Simulation summary

Th8PaNi18Ir27 (Amm2); r²SCAN; heat of formation: -0.56 eV/atom
AlTaWO₇ (P2₁/c); r2SCAN+rVV10; heat of formation: -2.87 eV/atom
SrGaS3 (Pbca); r²SCAN; heat of formation: -1.43 eV/atom
AlTiSe₃ (P2₁/m); r2SCAN+rVV10; heat of formation: -1.18 eV/atom
SrMgFe2 (I4/mmm); r²SCAN; heat of formation: 0.01 eV/atom
TeO₃ (tellurium(VI) oxide) (Pm-3m); r2SCAN+rVV10; heat of formation: -0.80 eV/atom [lab value: TeO3 (R-3c): formation enthalpy -348 kJ/mol (298 K)]
CuSb2 (Pa-3); r2SCAN+rVV10; heat of formation: 0.09 eV/atom
BeGeW₂Te₆ (P1); r2SCAN+rVV10; heat of formation: -0.13 eV/atom
ScMo₂(BO₃)₃ (P-3c1); r2SCAN+U; heat of formation: -2.71 eV/atom
ZnMnSe₂ (Pmn2₁); HSE06; heat of formation: -0.96 eV/atom
ScHfCr₃As₅ (R3m); r²SCAN; heat of formation: -0.79 eV/atom
MgCu₂Ag (Fm-3m); r²SCAN; heat of formation: 0.01 eV/atom
Cs₃MgInSn₃ (P2₁/m); r2SCANh; heat of formation: -0.34 eV/atom
K6PbMgSc4S12 (P-1); HSE06; heat of formation: -1.61 eV/atom
Ag₂Zn₃O₄ (Pna2₁); r²SCAN; heat of formation: -1.10 eV/atom
Zr₃Nb₂Sn₂Si (I4/m); r²SCAN; heat of formation: -0.57 eV/atom
K₂RuNbO₆ (Fm-3m); HSE06; heat of formation: -1.89 eV/atom
Mg₅Fe₃H₂₀ (Cm); r²SCAN; heat of formation: -0.21 eV/atom
Fe2Co13 (P-1); r²SCAN; heat of formation: 0.00 eV/atom
CaSmNiFeO₆ (R3); r2SCAN+U; heat of formation: -2.34 eV/atom
ScAg₂Sn (Cmcm); r²SCAN; heat of formation: -0.31 eV/atom
Hf₂NiGe (P2₁/m); r²SCAN; heat of formation: -0.66 eV/atom
SrAgAl (P6₃/mmc); r²SCAN; heat of formation: -0.22 eV/atom
BaCu₄N₂ (R-3m); r²SCAN; heat of formation: -0.13 eV/atom